Task: estimate the r2SCAN+rVV10 result for HgSiTe [P3m1] (remark: doubtful: two programs disagree under rVV10).
Answer: lattice constant c 5.427 Å

Task: estimate the r²SCAN result for ordered Ta0.5Nb0.5Mo3 [P4/mmm] (+1% biaxial strain in the (100) plane).
Answer: lattice constant c 6.435 Å, density 10.82 g/cm³, mean distance to the nearest neighbour 2.748 Å, shortest distance from Nb to its first shell of neighbours 2.749 Å, longest distance from Nb to its first shell of neighbours 2.782 Å and strain normal to the (100) plane -0.936 %

Task: estimate the r²SCAN result for Sn3Ni2Cu4Sb3 [R32] (+2% biaxial strain in the (11-20) plane).
Answer: lattice constant c 15.41 Å, density 8.148 g/cm³, mean distance to the nearest neighbour 2.585 Å, shortest distance from Sn to its first shell of neighbours 2.657 Å, longest distance from Sn to its first shell of neighbours 2.737 Å and strain normal to the (11-20) plane -1.936 %

Q: What does HSE give for Al3B2As5 [R3m] (+2.4% biaxial strain in the (10-10) plane)?
A: The lattice constant c is 48.05 Å, the density is 4.006 g/cm³, the mean distance to the nearest neighbour is 2.258 Å, the shortest distance from B to its first shell of neighbours is 2.093 Å, the longest distance from B to its first shell of neighbours is 2.303 Å and the strain normal to the (10-10) plane is -1.215 %.